Compound & System & Functional & Remark & Unrelaxed trap level (+1 → +2, initial-state geometry) above the valence band top of amorphous InGaZn$_4$O$_7$ [eV] & E(q = +2, geometry of q = +1) − E(q = +2, relaxed geometry) [eV] & ΔQ (+2/+1) [amu^½ Å] \\
\hline
substitutional nitrogen (N_O) near the interface in an amorphous HfO$_2$-on-InGaZn$_4$O$_7$ stack, both layers amorphous & interface 2, depth 5.5 Å into a-HfO$_2$, 4 hafnium neighbors & HSE06 & one site in one model; one charge is only metastable; includes a wider rearrangement of the stack; not converged with the cell's size; this method missed its lab check; includes rebonding & 0.30 & 2.21 & 32.8 \\